Relaxed structures from a DFT study of Ir on Si's site in SiC (P63mc); 4H polytype, on the hexagonal site of Si

They can include metastable forms, forms that only their symmetry keeps from distorting, and reference structures, such as a clean host or a free molecule. Many lattices were held, and may come from another functional. Learned potentials proposed many of the starting structures, and made any amorphous part.

A supercell with the defect (80 C, 1 Ir and 79 Si atoms, charge -2, net moment 3 μB), relaxed in HSE06:
160
Lattice="-6.1558 10.6622 0 7.6948 -2.6655 -10.0772 -12.3116 -5.3311 0" pbc="T T T"
Si -3.068 -5.327 -10.065
Si -0.009 -5.325 -10.064
Si -1.538 -2.679 -10.064
C -6.16 -5.336 -8.194
C -3.095 -5.341 -8.162
C -7.692 -2.666 -8.193
C -4.612 -2.664 -8.195
C 1.539 -2.665 -8.187
C 4.616 -2.666 -8.188
C -1.537 -2.647 -8.16
C -9.232 0.004 -8.193
C -6.154 0.002 -8.192
C -3.077 0.003 -8.185
C -0.001 0 -8.192
C 3.076 -0.001 -8.191
C -10.779 2.666 -8.194
C -7.691 2.67 -8.195
C -4.615 2.666 -8.185
C -1.543 2.668 -8.195
C 1.538 2.667 -8.192
C -6.138 5.324 -8.159
C -3.075 5.33 -8.184
C 0 5.331 -8.191
Si -6.148 -3.559 -7.566
Si -3.075 -3.556 -7.556
Si -0.003 -3.555 -7.554
Si -7.693 -0.887 -7.557
Si -4.617 -0.891 -7.559
Si 1.536 -0.887 -7.557
Si 4.615 -0.887 -7.557
Si -9.234 1.788 -7.566
Si -6.159 1.779 -7.559
Si -3.08 1.777 -7.557
Si -0.007 1.774 -7.564
Si 3.078 1.777 -7.555
Si -7.695 4.447 -7.555
Si -1.538 4.442 -7.557
Si 1.54 4.444 -7.555
Si -3.08 7.108 -7.557
Si 0 7.107 -7.557
Si -4.623 -6.223 -7.547
Si -1.54 -0.884 -7.545
Si -4.613 4.44 -7.545
C -7.698 -6.219 -5.662
C -9.235 -3.557 -5.672
C -6.142 -3.563 -5.689
C -3.077 -3.554 -5.658
C -10.776 -0.886 -5.672
C -7.693 -0.886 -5.673
C -4.619 -0.89 -5.663
C -1.542 -0.885 -5.653
C 1.536 -0.886 -5.662
C -12.314 1.776 -5.662
C -9.236 1.795 -5.69
C -6.16 1.778 -5.663
C -3.084 1.777 -5.662
C -0.017 1.77 -5.689
C -10.78 4.439 -5.656
C -7.693 4.446 -5.658
C -4.612 4.44 -5.65
C -1.539 4.441 -5.662
C -6.153 7.111 -5.656
C -3.078 7.108 -5.66
Si -9.234 -5.321 -5.033
Si -6.157 -5.326 -5.034
Si -7.689 -2.666 -5.036
Si -4.619 -2.668 -5.036
Si -1.539 -2.664 -5.037
Si -12.305 -0.003 -5.033
Si -9.232 0.008 -5.037
Si -6.163 -0.003 -5.035
Si -3.082 0 -5.035
Si -0.002 0.007 -5.033
Si -13.848 2.668 -5.036
Si -10.77 2.664 -5.034
Si -7.7 2.667 -5.036
Si -4.621 2.663 -5.034
Si -1.538 2.663 -5.036
Si 1.533 2.664 -5.035
Si -9.237 5.331 -5.039
Si -6.154 5.333 -5.036
Si -3.073 5.33 -5.034
Si -4.615 8.002 -5.036
C -10.924 -2.753 -3.214
C -7.547 -2.745 -3.214
C -6.152 0.002 -3.15
C -9.228 0.168 -3.215
C -9.234 -5.334 -3.149
C -4.587 -2.665 -3.147
C -12.317 0.001 -3.15
C -3.08 -0.002 -3.146
C -0.013 -0.026 -3.146
C -13.851 2.664 -3.147
C -10.785 2.678 -3.147
C -7.682 2.69 -3.148
C -4.627 2.666 -3.145
C -1.571 2.667 -3.148
C -12.305 5.315 -3.146
C -9.233 5.329 -3.147
C -6.149 5.34 -3.146
C -3.079 5.332 -3.145
C -7.688 7.988 -3.147
C -4.612 7.997 -3.147
Si -10.778 -4.435 -2.524
Si -7.69 -4.43 -2.524
Si -12.311 -1.787 -2.525
Ir -9.239 -1.778 -2.529
Si -6.156 -1.785 -2.524
Si -3.068 -1.78 -2.522
Si -13.843 0.886 -2.522
Si -10.761 0.886 -2.524
Si -7.702 0.891 -2.526
Si -4.624 0.885 -2.522
Si -1.538 0.889 -2.525
Si -9.235 3.549 -2.525
Si -15.385 3.563 -2.523
Si -12.308 3.556 -2.522
Si -6.158 3.563 -2.522
Si -3.088 3.551 -2.522
Si -10.775 6.221 -2.525
Si -7.695 6.217 -2.523
Si -4.613 6.225 -2.52
Si -6.157 8.879 -2.522
C -10.776 -4.443 -0.623
C -12.314 -1.782 -0.623
C -6.151 -1.78 -0.621
C -13.847 0.889 -0.624
C -10.767 0.892 -0.623
C -7.695 0.891 -0.623
C -4.618 0.887 -0.623
C -1.541 0.887 -0.627
C -15.386 3.557 -0.624
C -12.309 3.555 -0.622
C -9.233 3.554 -0.624
C -6.155 3.557 -0.623
C -3.08 3.554 -0.624
C -13.844 6.222 -0.622
C -10.772 6.221 -0.624
C -7.694 6.219 -0.624
C -4.614 6.221 -0.624
C -9.23 8.885 -0.622
C -6.155 8.883 -0.623
C -9.23 -1.776 -0.445
Si -12.3 -0.006 -0.011
Si -6.166 -0.006 -0.007
Si -3.079 0 -0.004
Si 0.002 0.003 -0.007
Si -16.925 2.668 -0.003
Si -13.848 2.666 -0.005
Si -10.772 2.659 -0.004
Si -7.697 2.658 -0.006
Si -4.619 2.663 -0.004
Si -1.535 2.664 -0.007
Si -15.387 5.344 -0.01
Si -12.316 5.334 -0.004
Si -9.238 5.329 -0.006
Si -6.155 5.331 -0.002
Si -3.075 5.33 -0.003
Si -10.777 7.997 -0.003
Si -7.694 7.996 -0.003

A supercell with the defect (80 C, 1 Ir and 79 Si atoms, charge -2, net moment 1 μB), relaxed in HSE06:
160
Lattice="-6.1558 10.6622 0 7.6948 -2.6655 -10.0772 -12.3116 -5.3311 0" pbc="T T T"
Si -3.072 -5.325 -10.063
Si -0.012 -5.322 -10.069
Si -1.539 -2.68 -10.068
C -6.16 -5.337 -8.194
C -3.097 -5.343 -8.16
C -7.692 -2.666 -8.193
C -4.612 -2.664 -8.195
C 1.54 -2.665 -8.187
C 4.616 -2.666 -8.188
C -1.537 -2.648 -8.164
C -9.232 0.003 -8.192
C -6.153 0.001 -8.193
C -3.076 0.002 -8.186
C 0 0 -8.192
C 3.077 -0.001 -8.192
C -10.779 2.665 -8.194
C -7.691 2.669 -8.195
C -4.615 2.666 -8.186
C -1.542 2.667 -8.194
C 1.539 2.667 -8.191
C -6.14 5.325 -8.164
C -3.074 5.33 -8.185
C 0 5.33 -8.191
Si -6.147 -3.56 -7.567
Si -3.075 -3.557 -7.557
Si -0.003 -3.554 -7.557
Si -7.692 -0.887 -7.558
Si -4.616 -0.891 -7.559
Si 1.536 -0.888 -7.558
Si 4.615 -0.887 -7.557
Si -9.234 1.786 -7.565
Si -6.158 1.778 -7.558
Si -3.079 1.776 -7.557
Si -0.006 1.774 -7.563
Si 3.079 1.776 -7.555
Si -7.696 4.446 -7.557
Si -1.537 4.441 -7.557
Si 1.54 4.443 -7.553
Si -3.08 7.108 -7.558
Si 0 7.106 -7.557
Si -4.623 -6.224 -7.547
Si -1.539 -0.886 -7.547
Si -4.614 4.441 -7.547
C -7.699 -6.221 -5.662
C -9.233 -3.559 -5.673
C -6.143 -3.565 -5.692
C -3.077 -3.555 -5.66
C -10.776 -0.887 -5.669
C -7.689 -0.886 -5.678
C -4.62 -0.89 -5.663
C -1.543 -0.886 -5.654
C 1.536 -0.887 -5.662
C -12.315 1.774 -5.663
C -9.238 1.793 -5.689
C -6.161 1.778 -5.663
C -3.085 1.776 -5.662
C -0.016 1.77 -5.687
C -10.781 4.437 -5.656
C -7.694 4.444 -5.659
C -4.613 4.44 -5.652
C -1.539 4.44 -5.662
C -6.154 7.11 -5.657
C -3.079 7.107 -5.661
Si -9.235 -5.322 -5.034
Si -6.157 -5.326 -5.037
Si -10.771 -2.668 -5.03
Si -7.69 -2.663 -5.04
Si -4.621 -2.67 -5.037
Si -1.54 -2.665 -5.038
Si -12.305 -0.004 -5.033
Si -9.225 0.002 -5.039
Si -6.163 -0.003 -5.036
Si -3.082 -0.001 -5.036
Si -0.003 0.006 -5.034
Si -13.849 2.667 -5.036
Si -10.771 2.663 -5.036
Si -7.702 2.666 -5.036
Si -4.622 2.663 -5.035
Si -1.538 2.662 -5.035
Si -9.238 5.33 -5.04
Si -6.155 5.333 -5.038
Si -3.074 5.329 -5.034
Si -4.616 8.001 -5.037
C -10.928 -2.766 -3.207
C -7.555 -2.722 -3.225
C -6.146 0.006 -3.152
C -9.204 0.159 -3.216
C -9.235 -5.331 -3.148
C -4.586 -2.664 -3.148
C -12.314 -0.001 -3.149
C -3.078 0 -3.147
C -0.015 -0.027 -3.147
C -13.851 2.665 -3.147
C -10.781 2.675 -3.148
C -7.681 2.694 -3.147
C -4.626 2.668 -3.146
C -1.569 2.669 -3.148
C -12.304 5.32 -3.148
C -9.232 5.33 -3.148
C -6.148 5.341 -3.147
C -3.079 5.333 -3.146
C -7.687 7.989 -3.147
C -4.611 7.999 -3.148
Si -10.785 -4.443 -2.519
Si -7.689 -4.424 -2.528
Si -12.307 -1.789 -2.517
Ir -9.266 -1.771 -2.534
Si -6.154 -1.779 -2.529
Si -3.066 -1.778 -2.523
Si -13.842 0.887 -2.522
Si -10.755 0.878 -2.521
Si -7.69 0.897 -2.525
Si -4.62 0.888 -2.522
Si -1.537 0.891 -2.525
Si -15.384 3.564 -2.522
Si -12.307 3.556 -2.522
Si -9.234 3.551 -2.524
Si -6.157 3.566 -2.522
Si -3.087 3.553 -2.522
Si -10.772 6.224 -2.524
Si -7.695 6.217 -2.523
Si -4.612 6.227 -2.52
Si -6.157 8.879 -2.522
C -10.777 -4.444 -0.62
C -12.316 -1.782 -0.619
C -6.152 -1.778 -0.624
C -13.847 0.888 -0.624
C -10.767 0.891 -0.623
C -7.693 0.891 -0.624
C -4.617 0.888 -0.623
C -1.541 0.887 -0.627
C -15.386 3.557 -0.624
C -12.309 3.555 -0.622
C -9.233 3.554 -0.624
C -6.155 3.557 -0.623
C -3.081 3.554 -0.624
C -13.846 6.224 -0.626
C -10.771 6.22 -0.624
C -7.694 6.219 -0.624
C -4.614 6.222 -0.624
C -9.23 8.885 -0.623
C -6.154 8.883 -0.624
C -9.242 -1.777 -0.447
Si -12.3 -0.006 -0.009
Si -6.165 -0.005 -0.008
Si -3.079 0 -0.004
Si 0.001 0.003 -0.006
Si -16.925 2.668 -0.002
Si -13.848 2.666 -0.005
Si -10.772 2.659 -0.004
Si -7.697 2.658 -0.005
Si -4.619 2.664 -0.003
Si -1.536 2.664 -0.006
Si -15.388 5.343 -0.009
Si -12.316 5.335 -0.005
Si -9.237 5.329 -0.005
Si -6.154 5.331 -0.001
Si -3.074 5.33 -0.003
Si -10.777 7.998 -0.004
Si -7.694 7.996 -0.003
